{"formula": "I₂Mg₃Te₂", "sg": "#31", "xc": "r²SCAN+rVV10", "mass density [g/cm³]": 3.86, "decomposition energy (negative if stable) [meV atom⁻¹]": 120, "energy of cohesion [eV per atom]": 2.90}
{"formula": "LiNaSi₂", "sg": "#15", "xc": "r2SCAN", "mass density [g/cm³]": 1.62, "energy of cohesion [eV per atom]": 3.07}
{"formula": "Se8S", "sg": "P1", "xc": "r2SCAN", "mass density [g/cm³]": 4.21, "decomposition energy (negative if stable) [meV atom⁻¹]": 13, "energy of cohesion [eV per atom]": 2.56}
{"formula": "IrMn₇O₁₆", "sg": "#65", "xc": "r²SCAN+U", "mass density [g/cm³]": 6.05, "decomposition energy (negative if stable) [meV atom⁻¹]": 14, "density of states at the Fermi energy [per eV per atom]": 0.10}
{"formula": "La₃NiO", "sg": "#62", "xc": "r2SCAN", "mass density [g/cm³]": 6.95, "decomposition energy (negative if stable) [meV atom⁻¹]": 11, "energy of cohesion [eV per atom]": 5.21, "density of states at the Fermi energy [per eV per atom]": 0.63}
{"formula": "Cd2ZnBe7Te10", "sg": "P-4m2", "xc": "r²SCAN+rVV10", "mass density [g/cm³]": 5.35, "decomposition energy (negative if stable) [meV atom⁻¹]": 36, "energy of cohesion [eV per atom]": 3.26}
{"formula": "PPtSc", "sg": "#62", "xc": "r2SCAN", "mass density [g/cm³]": 9.50, "energy of cohesion [eV per atom]": 5.72, "density of states at the Fermi energy [per eV per atom]": 0.054}
{"formula": "LiNiO₂", "sg": "#12", "xc": "r²SCAN+U", "mass density [g/cm³]": 4.85, "decomposition energy (negative if stable) [meV atom⁻¹]": 7, "experimental value": "LiNiO2 (layered, R-3m): density = 4.7 g/cm³"}
{"formula": "Mg2VO3", "sg": "Fddd", "xc": "r²SCAN+U", "mass density [g/cm³]": 4.28, "decomposition energy (negative if stable) [meV atom⁻¹]": 0}
{"formula": "BeKZn₁₂", "sg": "#226", "xc": "MS2", "mass density [g/cm³]": 6.56, "density of states at the Fermi energy [per eV per atom]": 0.13}
{"formula": "ScTeTi", "sg": "#62", "xc": "r²SCAN+rVV10", "mass density [g/cm³]": 5.97, "energy of cohesion [eV per atom]": 4.68, "density of states at the Fermi energy [per eV per atom]": 0.585}
{"formula": "Hf₂MgN₂S₂", "sg": "#166", "xc": "rev-vdW-DF2", "mass density [g/cm³]": 7.43, "decomposition energy (negative if stable) [meV atom⁻¹]": 8}
{"formula": "Al₄B₁₂TiV", "sg": "#191", "xc": "r2SCAN", "mass density [g/cm³]": 3.74, "decomposition energy (negative if stable) [meV atom⁻¹]": 52, "energy of cohesion [eV per atom]": 5.74, "density of states at the Fermi energy [per eV per atom]": 0.15}
{"formula": "AlCuGe₂P₄", "sg": "#82", "xc": "r²SCAN+rVV10", "mass density [g/cm³]": 3.87, "decomposition energy (negative if stable) [meV atom⁻¹]": -5, "energy of cohesion [eV per atom]": 4.06}
{"formula": "CoNi2Si6", "sg": "Immm", "xc": "r2SCAN", "mass density [g/cm³]": 5.01, "decomposition energy (negative if stable) [meV atom⁻¹]": -3, "energy of cohesion [eV per atom]": 5.09, "density of states at the Fermi energy [per eV per atom]": 0.12}
{"formula": "BaF₄Zn", "sg": "#14", "xc": "r2SCAN", "mass density [g/cm³]": 5.24, "decomposition energy (negative if stable) [meV atom⁻¹]": 35, "energy of cohesion [eV per atom]": 4.55}
{"formula": "hexagonal delafossite CuO₂Sc", "xc": "r2SCAN", "mass density [g/cm³]": 4.59, "energy of cohesion [eV per atom]": 5.99}
{"formula": "MnPt₂Si₂Ti", "sg": "#31", "xc": "r2SCAN", "mass density [g/cm³]": 10.32, "decomposition energy (negative if stable) [meV atom⁻¹]": 29, "energy of cohesion [eV per atom]": 5.61, "density of states at the Fermi energy [per eV per atom]": 0.50}
{"formula": "B₂MgMo₂", "sg": "#127", "xc": "r2SCAN", "mass density [g/cm³]": 6.97, "energy of cohesion [eV per atom]": 5.28, "density of states at the Fermi energy [per eV per atom]": 0.592}
{"formula": "As₄InK", "sg": "#62", "xc": "r2SCAN", "mass density [g/cm³]": 4.47, "energy of cohesion [eV per atom]": 2.81}
{"formula": "Bi₁₂O₂₆STe₆Y₂", "sg": "#42", "xc": "r²SCAN+rVV10", "mass density [g/cm³]": 8.05, "decomposition energy (negative if stable) [meV atom⁻¹]": 37, "energy of cohesion [eV per atom]": 4.30}
{"formula": "AsGeInSe", "sg": "#160", "xc": "r²SCAN+rVV10", "mass density [g/cm³]": 5.31, "decomposition energy (negative if stable) [meV atom⁻¹]": 47, "energy of cohesion [eV per atom]": 3.43}
{"formula": "GeS", "sg": "#63", "xc": "rev-vdW-DF2", "mass density [g/cm³]": 4.31, "decomposition energy (negative if stable) [meV atom⁻¹]": 43, "experimental value": "GeS (amorphous): density = 3.31 g/cm³ (freshly precipitated powder)"}
{"formula": "ScGa3O6", "sg": "R3", "xc": "r2SCAN", "mass density [g/cm³]": 5.71, "decomposition energy (negative if stable) [meV atom⁻¹]": 45, "energy of cohesion [eV per atom]": 5.41}
{"formula": "La3Ga2AlCr2O12", "sg": "I-42d", "xc": "r2SCAN", "mass density [g/cm³]": 5.82, "decomposition energy (negative if stable) [meV atom⁻¹]": 32, "energy of cohesion [eV per atom]": 6.09}
{"formula": "Rh2Ir", "sg": "Cmcm", "xc": "r2SCAN", "mass density [g/cm³]": 15.87, "decomposition energy (negative if stable) [meV atom⁻¹]": 27, "energy of cohesion [eV per atom]": 6.00, "density of states at the Fermi energy [per eV per atom]": 1.14}
{"formula": "O₄TeZn", "sg": "#13", "xc": "r2SCAN", "mass density [g/cm³]": 6.38, "decomposition energy (negative if stable) [meV atom⁻¹]": -19, "energy of cohesion [eV per atom]": 3.77}
{"formula": "Ca₂P₄Pt₂SrZn₂", "sg": "#164", "xc": "r2SCAN", "mass density [g/cm³]": 6.09, "decomposition energy (negative if stable) [meV atom⁻¹]": 25, "energy of cohesion [eV per atom]": 4.13, "density of states at the Fermi energy [per eV per atom]": 0.25}
{"formula": "Cu₄PS₄Si", "sg": "#82", "xc": "r2SCAN", "mass density [g/cm³]": 4.21, "decomposition energy (negative if stable) [meV atom⁻¹]": 113, "energy of cohesion [eV per atom]": 3.89, "density of states at the Fermi energy [per eV per atom]": 0.60}
{"formula": "Ag₂SiTe₃", "sg": "#9", "xc": "r²SCAN+rVV10", "mass density [g/cm³]": 6.16, "decomposition energy (negative if stable) [meV atom⁻¹]": 4, "energy of cohesion [eV per atom]": 3.19}
{"formula": "alpha-O₈V₂Zn₃", "xc": "r2SCAN", "mass density [g/cm³]": 4.91, "decomposition energy (negative if stable) [meV atom⁻¹]": 0, "energy of cohesion [eV per atom]": 4.96, "experimental value": "density = 5000 kg/m³"}
{"formula": "DySb₃Se₆", "sg": "#11", "xc": "r²SCAN+rVV10", "mass density [g/cm³]": 6.18, "decomposition energy (negative if stable) [meV atom⁻¹]": 46}